{"formula": "rocksalt MgO", "case": "nitrogen atom occupying an oxygen lattice site complexed with a hydrogen interstitial defect, charge -1, spin 1/2, about Cs symmetry, nucleus: O with 1 H at 1.91 Å and 6 Mg at 2.02 to 2.26 Å, 1.91 Å from the atom with the most spin, mean of 2 alike", "xc": "PBEsol on HSE06 geometries", "remark": "this charge is never the stable one; the sign means little, as η is near 1", "quadrupolar coupling constant χ of oxygen-17 [MHz]": 0.69}
{"formula": "monoclinic HfO2", "sg": "P21/c", "case": "Ca on Hf's site next to W on Hf's site, charge -1, spin 1/2, about C1 symmetry, nucleus: O with 1 W at 1.91 Å, 1 Hf at 2.03 Å and 1 Ca at 2.22 Å, 1.91 Å from the atom with the most spin", "xc": "DD-PBE0 on HSE06 geometries", "remark": "the sign means little, as η is near 1", "quadrupolar coupling constant χ of oxygen-17 [MHz]": 3.03}